Computed values

Crystal & Case & Theory & Remark & Result \\
\hline
reaction H$_{2}$O + Ge(OH)$_{2}$(OGeH$_{3}$)$_{2}$ → GeH$_{3}$(OH) + Ge(OH)$_{3}$(OGeH$_{3}$) in aqueous solution & undissociated molecules at 1 mol/L in pure water, no explicit solvent & DLPNO-CCSD(T)/CBS//B3LYP-D4 plus ωB97M-V/SMD solvation & checked against only a few measurements & Δ$_{r}$G(25 °C) -3.6 kJ/mol \\
the aqueous reaction Si(OH)3(CH3) + H2O → CH4 + Si(OH)4 & undissociated molecules at 1 mol/L in pure water, no explicit solvent & r2SCAN-D4/SMD//B3LYP-D4 & checked against only a few measurements & Δ$_{r}$G(25 °C) -103.7 kJ/mol \\
the aqueous reaction Si(OH)(CH3)2(OSi(OH)3) + HF → SiF(OH)(CH3)2 + Si(OH)4 & undissociated molecules at 1 mol/L in pure water, no explicit solvent & ωB97M-V/SMD//B3LYP-D4 & checked against only a few measurements; the continuum hydrates HF too weakly & Δ$_{r}$G(25 °C) -39.1 kJ/mol; electronic reaction energy ΔE -28.6 kJ/mol \\
the aqueous reaction CH3C(O)OOH + SiH(OSiH3)3 → CH3COOH + Si(OH)(OSiH3)3 & undissociated molecules at 1 mol/L in pure water, no explicit solvent & r2SCAN-D4/SMD//B3LYP-D4 & checked against only a few measurements & Δ$_{r}$G(25 °C) -435.1 kJ/mol \\
the aqueous reaction HCl + Si(OH)(NH2)2(NHSiH3) → SiH3(NH2) + SiCl(OH)(NH2)2 & undissociated molecules at 1 mol/L in pure water, no explicit solvent & ωB97M-V/SMD//B3LYP-D4 & checked against only a few measurements & Δ$_{r}$G(25 °C) -40.3 kJ/mol; electronic reaction energy ΔE -37.8 kJ/mol \\
aqueous-phase reaction between H$_{2}$O$_{2}$ and Sn(OH)$_{3}$(OIn(OH)$_{2}$(H$_{2}$O)) producing Sn(OH)$_{3}$(OOH) and In(OH)$_{3}$(H$_{2}$O) & undissociated molecules at 1 mol/L in pure water, no explicit solvent & LC-ωPBE-D3(BJ)/SMD//B3LYP-D4 & checked against only a few measurements & Δ$_{r}$G(25 °C) 22.2 kJ/mol \\
reaction CH$_{3}$C(O)OOH + SiH(SiH$_{3}$)(OSiH$_{3}$)$_{2}$ → CH$_{3}$COOH + SiH(OSiH$_{3}$)$_{3}$ in aqueous solution & undissociated molecules at 1 mol/L in pure water, no explicit solvent & ωB97M-V/C-PCM//B3LYP-D4 & checked against only a few measurements & Δ$_{r}$G(25 °C) -555.2 kJ/mol \\
the aqueous reaction Si(OH)2(NH2)2 + H2O → NH3 + Si(OH)3(NH2) & undissociated molecules at 1 mol/L in pure water, no explicit solvent & DLPNO-CCSD(T)/CBS//B3LYP-D4 plus ωB97M-V/SMD solvation & checked against only a few measurements & Δ$_{r}$G(25 °C) -47.5 kJ/mol \\
the aqueous reaction H2O + Ti(OH)3(NHTi(OH)3) → Ti(OH)3(NH2) + Ti(OH)4 & undissociated molecules at 1 mol/L in pure water, no explicit solvent & DLPNO-CCSD(T)/CBS//B3LYP-D4 plus ωB97M-V/SMD solvation & checked against only a few measurements & Δ$_{r}$G(25 °C) -69.2 kJ/mol \\
reaction H$_{2}$O$_{2}$ + Si(OH)$_{2}$(OSiH$_{3}$)$_{2}$ → Si(OH)$_{2}$(OOH)(OSiH$_{3}$) + SiH$_{3}$(OH) in aqueous solution & undissociated molecules at 1 mol/L in pure water, no explicit solvent & ωB97M-V/C-PCM//B3LYP-D4 & checked against only a few measurements & Δ$_{r}$G(25 °C) 30.8 kJ/mol \\
aqueous reaction H2O + H10N6OSi4 (SMILES O[Si]12N[SiH]3N[SiH](N[SiH](N3)N1)N2) → H12N6O2Si4 (SMILES N[SiH]1N[SiH]2N[SiH](N1)N[Si](O)(O)N2) & undissociated molecules at 1 mol/L in pure water, no explicit solvent & PBE0-D3(BJ)/SMD//B3LYP-D4 & checked against only a few measurements & Δ$_{r}$G(25 °C) -87.7 kJ/mol \\
aqueous process yielding SiF(CH$_{3}$)$_{2}$(OP(O)(OH)$_{2}$) + SiH$_{3}$(OH) from SiF(CH$_{3}$)$_{2}$(OSiH$_{3}$) + H$_{3}$PO$_{4}$ & undissociated molecules at 1 mol/L in pure water, no explicit solvent & LC-ωPBE-D3(BJ)/SMD//B3LYP-D4 & checked against only a few measurements & Δ$_{r}$G(25 °C) 6.9 kJ/mol \\
reaction H$_{2}$O$_{2}$ + SiF(OH)$_{2}$(SiH$_{3}$) → H$_{2}$O + SiF(OH)$_{2}$(OSiH$_{3}$) in aqueous solution & undissociated molecules at 1 mol/L in pure water, no explicit solvent & r2SCAN-D4/SMD//B3LYP-D4 & checked against only a few measurements & Δ$_{r}$G(25 °C) -534.8 kJ/mol \\
the aqueous reaction HF + SiF3(NHSiH3) → SiF4 + SiH3(NH2) & undissociated molecules at 1 mol/L in pure water, no explicit solvent & ωB97M-V/SMD//B3LYP-D4 & checked against only a few measurements; the continuum hydrates HF too weakly & Δ$_{r}$G(25 °C) -42.2 kJ/mol; electronic reaction energy ΔE -36.1 kJ/mol \\
aqueous process that converts H$_{2}$O$_{2}$ + Y(OH)$_{2}$(OSi(OH)$_{3}$)(H$_{2}$O) to Y(OH)$_{2}$(OOH)(H$_{2}$O) + Si(OH)$_{4}$ & undissociated molecules at 1 mol/L in pure water, no explicit solvent & PBE0-D3(BJ)/SMD//B3LYP-D4 & checked against only a few measurements & Δ$_{r}$G(25 °C) 13.3 kJ/mol \\
reaction Si(OH)$_{2}$(NH$_{2}$)(NHSiH$_{3}$) + H$_{2}$O → SiH$_{3}$(NH$_{2}$) + Si(OH)$_{3}$(NH$_{2}$) in aqueous solution & undissociated molecules at 1 mol/L in pure water, no explicit solvent & ωB97M-V/SMD//B3LYP-D4 & checked against only a few measurements & Δ$_{r}$G(25 °C) -38.7 kJ/mol; electronic reaction energy ΔE -22.3 kJ/mol \\
aqueous-phase reaction between HF and Si(NH$_{2}$)$_{3}$(NHSi(NH$_{2}$)$_{3}$) producing SiF(NH$_{2}$)$_{3}$ and Si(NH$_{2}$)$_{4}$ & undissociated molecules at 1 mol/L in pure water, no explicit solvent & PBE0-D3(BJ)/SMD//B3LYP-D4 & checked against only a few measurements; the continuum hydrates HF too weakly & Δ$_{r}$G(25 °C) -84.8 kJ/mol \\
the aqueous reaction HF + Ge(OH)2(GeH3)2 → GeH4 + GeF(OH)2(GeH3) & undissociated molecules at 1 mol/L in pure water, no explicit solvent & ωB97M-V/SMD//B3LYP-D4 & checked against only a few measurements; the continuum hydrates HF too weakly & Δ$_{r}$G(25 °C) -57.6 kJ/mol; electronic reaction energy ΔE -48.8 kJ/mol \\
the aqueous reaction H2O + Y(OH)2(OY(OH)2(H2O))(H2O) → Y(OH)3(H2O) + Y(OH)3(H2O) & undissociated molecules at 1 mol/L in pure water, no explicit solvent & PBE0-D3(BJ)/SMD//B3LYP-D4 & checked against only a few measurements & Δ$_{r}$G(25 °C) 48.7 kJ/mol \\
reaction NH$_{3}$ + Si(OH)(OSiH$_{3}$)$_{3}$ → Si(OH)(NH$_{2}$)(OSiH$_{3}$)$_{2}$ + SiH$_{3}$(OH) in aqueous solution & undissociated molecules at 1 mol/L in pure water, no explicit solvent & ωB97M-V/SMD//B3LYP-D4 & checked against only a few measurements & Δ$_{r}$G(25 °C) 49.3 kJ/mol; electronic reaction energy ΔE 53.3 kJ/mol \\
the aqueous reaction H2O + GeHF(GeH3)2 → H2 + GeF(OH)(GeH3)2 & undissociated molecules at 1 mol/L in pure water, no explicit solvent & ωB97M-V/C-PCM//B3LYP-D4 & checked against only a few measurements & Δ$_{r}$G(25 °C) -21.1 kJ/mol \\
reaction HF + SiH(GeH$_{3}$)$_{2}$(SiH$_{3}$) → SiF(GeH$_{3}$)$_{2}$(SiH$_{3}$) + H$_{2}$ in aqueous solution & undissociated molecules at 1 mol/L in pure water, no explicit solvent & DLPNO-CCSD(T)/CBS//B3LYP-D4 plus ωB97M-V/SMD solvation & checked against only a few measurements; the continuum hydrates HF too weakly & Δ$_{r}$G(25 °C) -66.3 kJ/mol \\
the aqueous reaction H2O2 + In(OH)2(OGa(OH)2(H2O))(H2O) → In(OH)2(OOH)(H2O) + Ga(OH)3(H2O) & undissociated molecules at 1 mol/L in pure water, no explicit solvent & LC-ωPBE-D3(BJ)/SMD//B3LYP-D4 & checked against only a few measurements & Δ$_{r}$G(25 °C) 50.0 kJ/mol \\
the aqueous reaction H2O2 + Al(OH)2(OAlF2(H2O))(H2O) → AlF2(OOH)(H2O) + Al(OH)3(H2O) & undissociated molecules at 1 mol/L in pure water, no explicit solvent & DLPNO-CCSD(T)/CBS//B3LYP-D4 plus ωB97M-V/SMD solvation & checked against only a few measurements & Δ$_{r}$G(25 °C) 52.6 kJ/mol \\